PtHgNa2I6 [#1]
functional: r²SCAN+rVV10
nearest neighbours (Pt–I): 2.63 Å
nearest neighbours (Hg–I): 2.67 Å
nearest neighbours (Na–I): 3.11 Å

ZnFeZr6 [#139]
functional: r2SCAN
nearest neighbours (Zr–Fe): 2.85 Å
nearest neighbours (Zr–Zn): 2.85 Å
nearest neighbours (Zr–Zr): 3.17 Å

Ir2Mg4B3 [#12]
functional: r2SCAN
nearest neighbours (B–B): 1.69 Å
nearest neighbours (Ir–B): 1.99 Å
nearest neighbours (Mg–B): 2.35 Å

PuEuBa2O6 [#14]
functional: r²SCAN+U
nearest neighbours (Pu–O): 2.14 Å
nearest neighbours (Eu–O): 2.30 Å
nearest neighbours (Ba–O): 2.69 Å

Sc4AuTeSe2 [#10]
functional: r2SCAN
nearest neighbours (Sc–Se): 2.70 Å
nearest neighbours (Au–Sc): 2.78 Å
nearest neighbours (Sc–Te): 2.89 Å

CaMnRuGe2 [I-4m2]
functional: r2SCAN
nearest neighbours (Mn–Ge): 2.47 Å
nearest neighbours (Ru–Ge): 2.47 Å
nearest neighbours (Ca–Ge): 3.15 Å

Zn3PtCa4 [#25]
functional: r2SCAN
nearest neighbours (Pt–Zn): 2.56 Å
nearest neighbours (Zn–Zn): 2.58 Å
nearest neighbours (Ca–Pt): 3.00 Å
nearest neighbours (Ca–Zn): 3.04 Å

C14 Laves phase Ru2Zr
functional: r2SCAN
nearest neighbours (Ru–Ru): 2.49 Å
nearest neighbours (Zr–Ru): 3.01 Å

Au2CaGe2 [#139]
functional: r2SCAN
nearest neighbours (Ge–Ge): 2.43 Å
nearest neighbours (Au–Ge): 2.61 Å
nearest neighbours (Ca–Ge): 3.37 Å

Rh3Mg2P [#166]
functional: r2SCAN
nearest neighbours (Rh–P): 2.37 Å
nearest neighbours (Mg–Rh): 2.71 Å

Cu8Ba8O19 [#1]
functional: r2SCAN
nearest neighbours (Cu–O): 1.80 Å
nearest neighbours (Ba–O): 2.64 Å

RhErSi [#62]
functional: r2SCAN
nearest neighbours (Rh–Si): 2.45 Å
nearest neighbours (Er–Si): 2.93 Å

Ru5TaZr2Si2 [#127]
functional: r2SCAN
nearest neighbours (Ru–Si): 2.36 Å
nearest neighbours (Ta–Ru): 2.69 Å
nearest neighbours (Zr–Si): 2.78 Å

YLaSi2 [#38]
functional: r2SCAN
nearest neighbours (Si–Si): 2.48 Å
nearest neighbours (Y–Si): 3.04 Å
nearest neighbours (La–Si): 3.08 Å

MnNbP2 [#62]
functional: r2SCAN
nearest neighbours (Mn–P): 2.34 Å
nearest neighbours (Nb–P): 2.54 Å

MnBi2F8 [#12]
functional: r²SCAN+U
nearest neighbours (Mn–F): 2.18 Å
nearest neighbours (Bi–F): 2.25 Å

WTi2 [#11]
functional: r2SCAN
nearest neighbours (Ti–W): 2.62 Å
nearest neighbours (Ti–Ti): 2.66 Å
nearest neighbours (W–W): 2.67 Å

V3Hf3N [#227]
functional: r2SCAN
nearest neighbours (Hf–N): 2.25 Å
nearest neighbours (V–V): 2.57 Å

fluorite-type ErH2
functional: r2SCAN
nearest neighbours (Er–H): 2.21 Å

MnNaK2O4 [#70]
functional: r²SCAN+U
nearest neighbours (Mn–O): 1.69 Å
nearest neighbours (Na–O): 2.33 Å
nearest neighbours (K–O): 2.62 Å

C9H3F5O2 [P-1]
functional: r²SCAN+rVV10
nearest neighbours (H–O): 1.01 Å
nearest neighbours (C–H): 1.08 Å
nearest neighbours (C–O): 1.23 Å
nearest neighbours (C–F): 1.32 Å
nearest neighbours (C–C): 1.35 Å

PaAcCa2Se6 [#146]
functional: r²SCAN+rVV10
nearest neighbours (Pa–Se): 2.78 Å
nearest neighbours (Ca–Se): 2.87 Å
nearest neighbours (Ac–Se): 3.03 Å

Ir4PdGa5 [P4/mmm]
functional: r2SCAN
nearest neighbours (Ir–Ga): 2.62 Å
nearest neighbours (Pd–Ga): 2.70 Å

Fr3Na2F5 [I4/mmm]
functional: r2SCAN
nearest neighbours (Na–F): 2.21 Å
nearest neighbours (Fr–F): 3.04 Å